the reaction CH3CH2OH* → CH3CH2O* + H* on Rh(111) precovered with 2.5 Me-amd per nm², 1.57 nm² cell, Me-amd: N,N'-dimethylacetamidinate / harmonic transition-state theory on r2SCAN+rVV10//rev-vdW-DF2 (remark: the same calculation in rev-vdW-DF2 missed its lab check on clean surfaces' barriers; the slab's lower magnetic state isn't used) / log10 of the forward rate constant in s⁻¹ (200 °C) 6.8 / log10 of the forward rate constant in s⁻¹ (300 °C) 7.7 / log10 of the forward rate constant in s⁻¹ (400 °C) 8.4 / log10 of the backward rate constant in s⁻¹ (300 °C, per site at unit coverages) 5.1
dissociation step *C₂H₅ → *CH₃ + *CH₂ on the (110) facet of CoSi₂ terminated by both Co and Si / harmonic transition-state theory on RPBE//rev-vdW-DF2 / log10 of the forward rate constant in s⁻¹ (200 °C) -2.9 / log10 of the forward rate constant in s⁻¹ (300 °C) -0.1 / log10 of the forward rate constant in s⁻¹ (400 °C) 1.8 / log10 of the backward rate constant in s⁻¹ (300 °C, per site at unit coverages) -1.6
reaction MoCp(CO)2(NO)* → MoCp(CO)2* + NO* on Mo(321) precovered with 1.8 (Cp) per nm², in-plane cell area 1.67 nm² / harmonic transition-state theory on RPBE//rev-vdW-DF2 (remark: an adsorbed state may be short-lived; the saddle has no imaginary mode on a rigid slab; may be too fast, as any rise to the separated fragments isn't counted) / log10 of the forward rate constant in s⁻¹ (200 °C) 1.7 / log10 of the forward rate constant in s⁻¹ (300 °C) 3.6 / log10 of the forward rate constant in s⁻¹ (400 °C) 5.0
reaction Al(Me-amd)I* → Al(Me-amd)* + I* on Al-terminated NiAl(100), Me-amd: N,N'-dimethylacetamidinate / harmonic transition-state theory on r2SCAN+rVV10//rev-vdW-DF2 (remark: the same calculation in rev-vdW-DF2 missed its lab check on barriers) / log10 of the forward rate constant in s⁻¹ (200 °C) 7.3 / log10 of the forward rate constant in s⁻¹ (300 °C) 8.2 / log10 of the forward rate constant in s⁻¹ (400 °C) 8.9 / log10 of the backward rate constant in s⁻¹ (300 °C, per site at unit coverages) 6.0
the reaction Al(C2H5)2* → Al(C2H5)* + C2H5* on Al/Ru-terminated RuAl(110) / harmonic transition-state theory on r2SCAN+rVV10//rev-vdW-DF2 (remark: the same calculation in rev-vdW-DF2 missed its lab check on barriers; the slab's lower magnetic state isn't used) / log10 of the forward rate constant in s⁻¹ (200 °C) 12.2 / log10 of the forward rate constant in s⁻¹ (300 °C) 12.2 / log10 of the forward rate constant in s⁻¹ (400 °C) 12.2 / log10 of the backward rate constant in s⁻¹ (300 °C, per site at unit coverages) 8.3
HCOOH* → HCOO* + H* on Ir(111) already carrying 2.9 × 10¹⁴ PF₃/cm², in-plane cell area 1.03 nm² / harmonic transition-state theory on optB88-vdW//rev-vdW-DF2 (remark: the same calculation in rev-vdW-DF2 missed its lab check on clean surfaces' barriers) / log10 of the forward rate constant in s⁻¹ (200 °C) 10.0 / log10 of the forward rate constant in s⁻¹ (300 °C) 10.5 / log10 of the forward rate constant in s⁻¹ (400 °C) 10.9 / log10 of the backward rate constant in s⁻¹ (300 °C, per site at unit coverages) 5.5
elementary step Al(CH₃)₃* → Al(CH₃)₂* + CH₃* on RhAl(110) (Al/Rh termination) precovered with 11.9 F per nm², in-plane cell area 1.01 nm² / harmonic transition-state theory on optB88-vdW//rev-vdW-DF2 (remark: the same calculation in rev-vdW-DF2 missed its lab check on clean surfaces' barriers; the surface itself rearranges; the layer rearranges into a lower form than its reference; an adsorbed state may be short-lived; it may split as it lands; the layer has a lower arrangement that the search missed; the saddle has no imaginary mode on a rigid slab; counts from the reactant's rearranged layer; may include a further rebuilding of the surface; may be too fast, as any rise to the separated fragments isn't counted) / log10 of the forward rate constant in s⁻¹ (200 °C) 12.6 / log10 of the forward rate constant in s⁻¹ (300 °C) 12.6 / log10 of the forward rate constant in s⁻¹ (400 °C) 12.5
step Al(CH₃)₃Cl* → Al(CH₃)₂Cl* + CH₃* on the θ phase of CuAl₂, (101) facet, Al/Cu-terminated / harmonic transition-state theory on RPBE//rev-vdW-DF2 / log10 of the forward rate constant in s⁻¹ (200 °C) 12.4 / log10 of the forward rate constant in s⁻¹ (300 °C) 12.5 / log10 of the forward rate constant in s⁻¹ (400 °C) 12.6 / log10 of the backward rate constant in s⁻¹ (300 °C, per site at unit coverages) 7.0
reaction Ru(CH2CHCHCH2)(PhEt)* + O* → Ru(cyclo[C(CHCH3)CHCHCHCHCH])(CH2CHCHCH2)* + OH* on Ru(0001) precovered with 5.0 O per nm², 1.59 nm² cell, PhEt: ethylbenzene / harmonic transition-state theory on RPBE//rev-vdW-DF2 (remark: a pose with a barely broken bond is lower; an adsorbed state may be short-lived; may be too fast, as any rise to the separated fragments isn't counted) / log10 of the forward rate constant in s⁻¹ (200 °C, per site at unit coverages) 3.5 / log10 of the forward rate constant in s⁻¹ (300 °C, per site at unit coverages) 5.2 / log10 of the forward rate constant in s⁻¹ (400 °C, per site at unit coverages) 6.3
reaction HfCpCl3* + SiH3* → HfCpCl2* + SiH3Cl* on Si-terminated HfSi(210) (axes b < c < a) / harmonic transition-state theory on r2SCAN+rVV10//rev-vdW-DF2 (remark: the same calculation in rev-vdW-DF2 missed its lab check on barriers) / log10 of the forward rate constant in s⁻¹ (200 °C, per site at unit coverages) 3.7 / log10 of the forward rate constant in s⁻¹ (300 °C, per site at unit coverages) 5.3 / log10 of the forward rate constant in s⁻¹ (400 °C, per site at unit coverages) 6.4 / log10 of the backward rate constant in s⁻¹ (300 °C, per site at unit coverages) 5.7
TiF₂* + H* → TiF* + HF* on Si/Ti-terminated C54-type TiSi₂(131) (a < b < c setting) / harmonic transition-state theory on RPBE//rev-vdW-DF2 / log10 of the forward rate constant in s⁻¹ (200 °C, per site at unit coverages) -14.1 / log10 of the forward rate constant in s⁻¹ (300 °C, per site at unit coverages) -9.3 / log10 of the forward rate constant in s⁻¹ (400 °C, per site at unit coverages) -5.9 / log10 of the backward rate constant in s⁻¹ (300 °C, per site at unit coverages) 9.7
reaction Ni(cyclo[CCHCHCHCH])(NO)* → Ni(NO)* + cyclo[CCHCHCHCH]* on Ni-terminated δ-Ni2Si(100) (axes b < a < c) / harmonic transition-state theory on r2SCAN+rVV10//rev-vdW-DF2 (remark: the same calculation in rev-vdW-DF2 missed its lab check on barriers; an adsorbate's ring lies on the surface, and has nearly left its metal) / log10 of the forward rate constant in s⁻¹ (200 °C) 7.1 / log10 of the forward rate constant in s⁻¹ (300 °C) 8.1 / log10 of the forward rate constant in s⁻¹ (400 °C) 8.8
reaction Ni(EtCp)2* → Ni(cyclo[C(CHCH3)CHCHCHCH])(EtCp)* + H* on Ni/Si-terminated NiSi(111) precovered with 2.6 N(CH3)2 per nm², in-plane cell area 1.54 nm² / harmonic transition-state theory on rev-vdW-DF2 (remark: this method missed its lab check on clean surfaces' barriers; may be too fast, as any rise to the separated fragments isn't counted) / log10 of the forward rate constant in s⁻¹ (200 °C) 3.3 / log10 of the forward rate constant in s⁻¹ (300 °C) 5.1 / log10 of the forward rate constant in s⁻¹ (400 °C) 6.4
the reaction Al(EtCp)(CH3)* → Al(CH3)* + (EtCp)* on Al-terminated Ni2Al3(10-11) / harmonic transition-state theory on RPBE//rev-vdW-DF2 (remark: an adsorbate's ring lies on the surface, and has nearly left its metal) / log10 of the forward rate constant in s⁻¹ (200 °C) 11.5 / log10 of the forward rate constant in s⁻¹ (300 °C) 11.7 / log10 of the forward rate constant in s⁻¹ (400 °C) 11.9
the reaction ZrCp2Cl2* + Al(CH3)2* → ZrCp2Cl* + Al(CH3)2Cl* on Al-terminated D023-ZrAl3(110) / harmonic transition-state theory on optB88-vdW//rev-vdW-DF2 (remark: the same calculation in rev-vdW-DF2 missed its lab check on barriers; only an estimate, as no saddle converged) / log10 of the forward rate constant in s⁻¹ (200 °C, per site at unit coverages) 7.6 / log10 of the forward rate constant in s⁻¹ (300 °C, per site at unit coverages) 8.5 / log10 of the forward rate constant in s⁻¹ (400 °C, per site at unit coverages) 9.1 / log10 of the backward rate constant in s⁻¹ (300 °C, per site at unit coverages) 4.1
Zn(C₂H₅)₂F_ads + WOF₃_ads → WO(C₂H₅)F₃_ads + Zn(C₂H₅)F_ads over W(110) / harmonic transition-state theory on r2SCAN+rVV10//rev-vdW-DF2 (remark: the same calculation in rev-vdW-DF2 missed its lab check on barriers; an adsorbate has partly split; the path's real top is probably higher; only an estimate, as no saddle converged) / log10 of the forward rate constant in s⁻¹ (200 °C, per site at unit coverages) 2.0 / log10 of the forward rate constant in s⁻¹ (300 °C, per site at unit coverages) 3.9 / log10 of the forward rate constant in s⁻¹ (400 °C, per site at unit coverages) 5.1 / log10 of the backward rate constant in s⁻¹ (300 °C, per site at unit coverages) 5.3